First-principles data

We ran r2SCAN+rVV10 on a freestanding HfO2 membrane with (101) faces and 8 cation layers, derived from the centrosymmetric Pbcn polymorph (indexed in a 4.9 × 5.7 × 5.2 Å basis, double-sided H2O adsorption, 2 per side per 41 Å² cell) (remark: not checked against measurements; sensitive to the arrangement of H; the k-mesh can miss a band edge) and found that its two-surface average ionization energy (IE) is 6.95 eV, its mean electron affinity of the two faces is 1.64 eV and its theoretical band gap E_g (counting any surface states) is 5.31 eV.

We ran HSE06 on r2SCAN+rVV10 geometries on an unsupported 3-cation-layer (100) slab cleaved from ferroelectric o-Hf0.5Zr0.5O2 (Pca21) (polar axis: c, ordering: alternate Hf and Zr planes, adsorbates: none) (remark: not checked against measurements; it may have no barrier to the lower form; only metastable; the k-mesh can miss a band edge) and found that its ionization potential E_vac − E_VBM at the positively polarized surface is 7.91 eV, its ionization energy of the negative polar surface is 8.05 eV, its electron affinity of the positive polar surface is 3.05 eV, its E_ea (negatively polarised face) is 3.19 eV and its theoretical band gap E_g (counting any surface states) is 4.86 eV.